Q: What does r2SCAN+rVV10 with HSE06 band edges give for a v_Hg center in ordered Hg0.5Zn0.5Se (Pna2_1) (in the growth environment that most promotes this defect) (remark: further charges may be stable)?
A: The E_form at the VBM (q = +4) is 2.39 eV, the E_form at the VBM (q = +3) is 1.83 eV, the E_form at the VBM (q = +2) is 1.43 eV, the E_form at the VBM (q = 0) is 1.78 eV, the E_form at the VBM (q = -1) is 2.01 eV and the E_form at the VBM (q = -2) is 2.45 eV.

Q: What does r2SCAN+rVV10 give for the (001) surface of RbInS2 (C2/c) (ending in S over Rb)?
A: The theoretical electronic band gap of the surface is 2.69 eV.

Task: estimate the HSE06 result for a Sn_Na center in K3Na2SnP3 (Cmce) (8d site (0.24, 0, 0)).
Answer: charge-state transition level (2+/3+) referenced to the VBM 0.53 eV, charge-state transition level (2+/3+) under the CBM 1.30 eV, charge-state transition level (1+/2+) referenced to the VBM 0.71 eV, charge-state transition level (1+/2+) under the CBM 1.12 eV, charge-state transition level (0/1+) referenced to the VBM 1.75 eV and charge-state transition level (0/1+) under the CBM 0.07 eV

Q: What does r2SCAN+rVV10 give for the (110) surface of C10H10Cl4MnN2 (C2/c) (ending in HCl over Mn)?
A: The occupied surface-state energy relative to the VBM is 0.13 eV and the direction-averaged surface stress (tensile positive) is -0.2 N/m.

Q: What does r2SCAN give for the CaAu2(1 0 1) surface (Imma) (Ca-terminated, with 2 Au beneath)?
A: The outward displacement of the outermost Ca atoms relative to the slab centre is -0.42 angstrom.

Task: estimate the RPA+ on r2SCAN's orbitals result for Fe migration by the interstitial mechanism in Si (diamond-cubic, charge 0, unpaired electrons: 2).
Answer: migration energy barrier for 3D percolation 0.78 eV

Task: estimate the r2SCAN+rVV10 result for the (011) surface of C24H32CuN4O6 (P-1) (ending in H (out of 3 H) over 2 H (out of 3 H) and 2 H).
Answer: theoretical electronic band gap of the surface 1.88 eV

Task: estimate the r2SCAN result for the AgOF(0 1 0) surface (P-1) (F-terminated, with Ag beneath, from the bulk band edges).
Answer: conduction band minimum below the vacuum level 5.16 eV

Task: estimate the r2SCAN with HSE06 band edges result for a Sm atom occupying a Pd lattice site in orthorhombic MgPd2PtO6 (Cmmm) (in equilibrium with the phases into which the crystal would decompose).
Answer: E_form at the VBM (q = 0) 2.31 eV and E_form at the VBM (q = -1) 2.33 eV

Task: estimate the r2SCAN+U result for the Ba5Mo2O10(0 1 0) surface (Cc) (terminated by half a layer of Ba4O2, with O beneath).
Answer: direction-averaged surface stress (tensile positive) 0.3 N/m

Q: What does r2SCAN+U give for the perovskite ScVO3(0 0 1) surface (O-terminated, with 2 O and Sc beneath)?
A: The local moment on the vanadium atoms nearest the surface is 1.42 Bohr magnetons.

Q: What does r2SCAN with HSE06 band edges give for a Ni_Ca center in CaSiN2 (Pbca) (Wyckoff position 8c at (0.24, 0.51, 0.57), growth conditions giving the defect its lowest formation energy) (remark: further charges may be stable)?
A: The E_form at the VBM (q = +2) is 1.25 eV, the E_form at the VBM (q = 0) is 1.65 eV, the E_form at the VBM (q = -1) is 3.79 eV, the E_form at the VBM (q = -2) is 6.87 eV, the E_form at the VBM (q = -3) is 11.59 eV and the E_form at the VBM (q = -4) is 16.22 eV.

Task: estimate the r2SCAN+rVV10 with HSE06 band edges result for a Nb_Hf center in CsAgHfTe3 (P2_1/m).
Answer: charge-state transition level (1−/0) referenced to the VBM 0.67 eV and charge-state transition level (1−/0) under the CBM 0.10 eV

Task: estimate the HSE06 result for Ta_Zr–Ge_Zr in m-ZrO2 (remark: shallow levels aren't counted).
Answer: highest stable charge state q_max 2 e

Task: estimate the r2SCAN+rVV10 result for the vacancy-ordered double perovskite Cs2SnI6(1 1 0) surface (terminated by half a layer of I, with Cs2SnI2 beneath).
Answer: direction-averaged surface stress (tensile positive) 0.0 N/m

Q: What does r2SCAN give for a v_Nb^{0} center in Nb4BC2 (Cmcm) (8f site at (0, 0.27, 0.62), Nb-rich conditions)?
A: The formation energy before geometry optimization is 4.86 eV and the change in total magnetic moment is 0.0 Bohr magnetons.